With AM05, we obtain for TiRhCo2 (P4/mmm) a density of states within about 0.2 eV of the Fermi level of 1.339 states/eV per atom and a mean Fermi velocity of 2.599 10⁵ m/s.
With HSE06, we obtain for Ir3Co (I4/mmm) (+1% uniaxial strain along [001]) a density of states within about 0.2 eV of the Fermi level of 0.542 states/eV per atom, a spin polarisation near the Fermi level of -15.31 % and a largest spin moment on one atom of 2.270 μB.
Calculations on Fe2P2O7 (C2/m) (+1% uniaxial strain along [010]) with HSE06 yield a net moment of 0.73 μB per atom.
Calculations on NbS2H (R3m) with rVV10 yield a mean electron mass of 0.75 electron masses.
With SevenNet-l3i5 (machine-learned potential), we obtain for CuVO3 (Im-3) (-1% biaxial strain in the (001) plane) an energy relative to the unstrained cell of 0.233 meV/atom and a mean in-plane stress, positive in tension of -2.070 GPa.
With r2SCAN, we obtain for Zr3Fe2Cu (Cmmm) a lattice constant a of 4.542 Å, a lattice constant b of 13.58 Å, a lattice constant c of 3.154 Å, a density of 7.663 g/cm³, a mean distance to the nearest neighbour of 2.730 Å and a shortest distance from Cu to its first shell of neighbours of 2.765 Å.
Calculations on Pb6Sn4Se4TeS5 (Pm) with r2SCAN yield a lattice constant a of 7.525 Å, a lattice constant b of 4.268 Å, a lattice constant c of 17.72 Å, a density of 6.838 g/cm³, a mean distance to the nearest neighbour of 2.869 Å and a β of the conventional cell of 97.65 °.
With r2SCAN, we obtain for PdNi2In (P4/mmm) (+1% biaxial strain in the (001) plane) a net moment of 0.20 μB per atom.
Calculations on HfZr2PtAu2Al3 (Amm2) (-3% biaxial strain in the (001) plane) with r2SCAN yield a volume of 17.5 Å³ per atom.
Calculations on CV2 (P-3m1) (+2% biaxial strain in the (11-20) plane) with r2SCAN (remark: doubtful: the average over energy may be far from the value at the Fermi level itself, and can even change the other way) yield a density of states within about 0.2 eV of the Fermi level of 0.401 states/eV per atom.
With optB88-vdW, we obtain for Ru3Al2B2 (Cmmm) a density of states within about 0.2 eV of the Fermi level of 0.408 states/eV per atom.
With PBEsol+DMFT, we obtain for TaMoN (P4/nmm) a largest lasting moment of a d shell in the paramagnet of 0.000 μB, a largest instantaneous moment of a d shell of 1.710 μB and a mass enhancement of the quasiparticles of 1.052.
Calculations on wolframite-type InVO4 (+0.8% biaxial strain in the (001) plane) with PBEsol yield a mean electron mass of 2.16 electron masses.
With HSE06, we obtain for C26H18N4Ni (Cmc21) (at 3 GPa) a calculated band gap of 1.97 eV.
With PBEsol, we obtain for Sr2SiO4 (I4/mmm) an elastic Debye temperature of 577.4 K.
Calculations on MoCo3SiGe3 (P1) (at 2.5 GPa) with r2SCAN yield a volume of 12.7 Å³ per atom.